The band of the bend of OH bonded to Si (mixed with the motion of the slab's own bonds; Si-O stretch of OH bonded to Si; the 2nd highest in wavenumber of 3 such; one mode per cell) at the reacting site after the step O-H* + SiMe3Cl → O-SiMe3* + HCl on amorphous SiO2 with 4.1 OH/nm² (1.5 nm² cell) was studied in r2SCAN+rVV10 (remark: one small patch, and a learned potential made the glass; the product may have lower forms), where its relative weight of the specified vibration in the band equals 43 %.